DFT-PBE predicts that C3 Nb1 Ta2 in C2/m, no. 12 (+2.4% uniaxial strain along [001], other dimensions held) has a near-Fermi-level density of states (DOS, window half-width ≈ 0.4 eV) of 0.344 states/eV per atom, an energy relative to the unstrained structure of 10.66 meV atom⁻¹ and a uniaxial stress σ (positive in tension) of 13.21 GPa.
DFT-PBE predicts that NbVO4 in Pmn21 (+2.25% uniaxial strain along [010]) has a near-Fermi-level density of states (DOS, window half-width ≈ 0.4 eV) of 0.431 states/eV per atom, an electron spin polarization in an energy window around E_F of 68.65 % and a highest spin magnetic moment among all atomic sites of 1.661 μ_B.
DFT (LDA) predicts that CoNi2B3 in Cmcm has a near-Fermi-level density of states (DOS, window half-width ≈ 0.4 eV) of 0.421 states/eV per atom.
DFT-PBE predicts that MnOsPtGa in R3m (+4.5% uniaxial strain along [0001], other dimensions held) has a near-Fermi-level density of states (DOS, window half-width ≈ 0.4 eV) of 0.610 states/eV per atom, a highest spin magnetic moment among all atomic sites of 3.510 μ_B, an energy relative to the unstrained structure of 27.46 meV atom⁻¹ and a uniaxial stress σ (positive in tension) of 12.83 GPa.
MS2 predicts that Ge3 Pt7 Si5 V1 in Pm, no. 6 has a near-Fermi-level density of states (DOS, window half-width ≈ 0.4 eV) of 0.358 states/eV per atom.
DFT-PBE gives Sb3AlB2P6 in Cm (on the lattice of Ga3AlB2P6) a near-Fermi-level density of states (DOS, window half-width ≈ 0.4 eV) of 0.349 states/eV per atom.
PW91 gives Fe1 Ni1 Si1 V1 in I-4m2, no. 119 (at 16 GPa) a near-Fermi-level density of states (DOS, window half-width ≈ 0.4 eV) of 1.002 states/eV per atom and a highest spin magnetic moment among all atomic sites of 0.904 μ_B.
DFT-PBEsol gives NiPtAg2Cu4 in P4/mmm (+2.4% biaxial strain in the (001) plane) a near-Fermi-level density of states (DOS, window half-width ≈ 0.4 eV) of 0.467 states/eV per atom, an energy relative to the unstrained structure of 5.509 meV atom⁻¹ and a mean in-plane stress σ_∥ (positive = tensile) of 2.794 GPa.
DFT-PBEsol predicts that Ge1 Hf1 Si1 Ti1 in Pmma, no. 51 has a near-Fermi-level density of states (DOS, window half-width ≈ 0.4 eV) of 0.587 states/eV per atom.
DFT-PBE predicts that L10 MnPt (+3% biaxial strain in the (001) plane) (remark: doubtful: the run may have ended in a false, metastable or unconverged electronic or spin state) has a near-Fermi-level density of states (DOS, window half-width ≈ 0.4 eV) of 0.408 states/eV per atom, a highest spin magnetic moment among all atomic sites of 4.147 μ_B, an energy relative to the unstrained structure of 12.48 meV atom⁻¹ and a mean in-plane stress σ_∥ (positive = tensile) of 4.270 GPa. In the lab, unstrained MnPt (P4/mmm) shows an ordered moment of 4.3 μB (for Mn, neutron diffraction).
DFT-PBEsol predicts that Hg1 Li1 Si12 in P6/mmm, no. 191 (remark: doubtful: it relaxed to a cell whose proportions differ from the given one's by over 8%) has a near-Fermi-level density of states (DOS, window half-width ≈ 0.4 eV) of 0.384 states/eV per atom.
DFT (LDA) predicts that Cr3 Mo4 N8 Ti1 in P3m1, no. 156 (at 2 GPa) has a near-Fermi-level density of states (DOS, window half-width ≈ 0.4 eV) of 0.558 states/eV per atom.
DFT-PBE predicts that TiTa3Co8 in P3m1 (+0.75% uniaxial strain along [0001]) has a near-Fermi-level density of states (DOS, window half-width ≈ 0.4 eV) of 1.368 states/eV per atom.
DFT (LDA) gives Fe in I4/mmm a near-Fermi-level density of states (DOS, window half-width ≈ 0.4 eV) of 1.455 states/eV per atom and a highest spin magnetic moment among all atomic sites of 1.244 μ_B. In the lab, Fe (γ (fcc)) shows an ordered moment of 0.7 μB (for Fe, precipitates in fcc copper, 1.5-4.6 K, neutron diffraction).
DFT-PBEsol predicts that ordered Ta0.125Nb0.875C in P2/m, no. 10 (+2% biaxial strain in the (001) plane, other dimensions held) has a near-Fermi-level density of states (DOS, window half-width ≈ 0.4 eV) of 0.372 states/eV per atom, an energy relative to the unstrained structure of 19.79 meV atom⁻¹ and a mean in-plane stress σ_∥ (positive = tensile) of 14.01 GPa.
DFT-PBE gives V4Ni4SnSi3 in P-43m (-0.8% uniaxial strain along [111]) (remark: doubtful) a near-Fermi-level density of states (DOS, window half-width ≈ 0.4 eV) of 0.922 states/eV per atom and an electron spin polarization in an energy window around E_F of 73.07 %.
DFT-PBE gives Fe2 Mn1 Ni9 in P-3m1, no. 164 a near-Fermi-level density of states (DOS, window half-width ≈ 0.4 eV) of 0.835 states/eV per atom, an electron spin polarization in an energy window around E_F of -40.95 % and a highest spin magnetic moment among all atomic sites of 3.313 μ_B.
rev-vdW-DF2 gives Ag2 Cu1 Sn1 in Pm, no. 6 (+1.6% uniaxial strain along [010], other dimensions held) a near-Fermi-level density of states (DOS, window half-width ≈ 0.4 eV) of 0.262 states/eV per atom.
WC gives Al3 Co1 Ni2 in P4/mmm, no. 123 (+1% biaxial strain in the (001) plane) a near-Fermi-level density of states (DOS, window half-width ≈ 0.4 eV) of 0.485 states/eV per atom, an electron spin polarization in an energy window around E_F of 5.90 % and a highest spin magnetic moment among all atomic sites of 0.387 μ_B.
DFT-PBE gives ReMoO6 in Cmmm (-1.5% biaxial strain in the (100) plane) (remark: doubtful) a near-Fermi-level density of states (DOS, window half-width ≈ 0.4 eV) of 0.219 states/eV per atom and an energy relative to the unstrained structure of 9.912 meV atom⁻¹.
DFT (LDA) predicts that B1 In1 N2 in Cm, no. 8 has a near-Fermi-level density of states (DOS, window half-width ≈ 0.4 eV) of 0.231 states/eV per atom.
DFT-PBEsol predicts that Hf1 Ir2 Nb1 O8 in C2/m, no. 12 (+1% uniaxial strain along [001]) has a near-Fermi-level density of states (DOS, window half-width ≈ 0.4 eV) of 0.310 states/eV per atom, an energy relative to the unstrained structure of 0.160 meV atom⁻¹ and a uniaxial stress σ (positive in tension) of 0.540 GPa.
DFT-PBEsol predicts that C5 Ti8 in R-3m, no. 166 (at 12 GPa) has a near-Fermi-level density of states (DOS, window half-width ≈ 0.4 eV) of 0.479 states/eV per atom.
DFT (LDA) predicts that Pb3ZrNb2O9 in Cmmm has a near-Fermi-level density of states (DOS, window half-width ≈ 0.4 eV) of 0.326 states/eV per atom.